{"compound": "orthorhombic Ge4Se3S", "space_group": "Pmn21, #31", "system": "(100) facet, Ge2Se2 termination above Ge2SeS, from the bulk band edges", "method": "HSE", "E_vac − E_VBM [eV]": 4.8}
{"compound": "rhombohedral KPrS2", "space_group": "R-3m, #166", "system": "(0001) facet, a half-occupied layer of K termination above S, from the bulk band edges", "method": "HSE", "remark": "4f levels left out", "E_vac − E_VBM [eV]": 2.9}
{"compound": "monoclinic PaCl5", "space_group": "C2/c, #15", "system": "(110) facet, Cl termination above Cl and Cl, from the bulk band edges", "method": "r2SCAN+rVV10", "E_vac − E_VBM [eV]": 8.3}
{"compound": "tetragonal Bi3O2Se3", "space_group": "I4/mmm, #139", "system": "(101) facet, Bi termination above O, Se and Bi, from the bulk band edges", "method": "r2SCAN+rVV10", "E_vac − E_VBM [eV]": 4.5}